Crystal & Space group & System & Theory & Result & experiment \\
\hline
WC-type vanadium nitride & No. 187 & - & DFT (r2SCAN) & direction-averaged CLTE at room temperature (full QHA with r2SCAN) 4.9 ppm/K; fraction of the positive contribution to thermal expansion canceled by modes with negative Grüneisen parameters at room temperature (r2SCAN) 0.00 % & VN (fcc, Fm-3m): linear thermal expansion coefficient 8.1 10⁻⁶/K \\
CdHgNi2 (110) surface & No. 43 & - & DFT (r2SCAN) & γ_surf 1.1 J/m² & - \\
orthorhombic indium monosulfide & - & carriers: holes & HSE06 with spin-orbit coupling where it matters, averaged at 300 K, over all directions & HSE06 mean hole effective mass mh* 0.49 m_e & - \\
beta-TaON & P21/c & - & r2SCANh & enthalpy of formation -2.2 eV/atom & - \\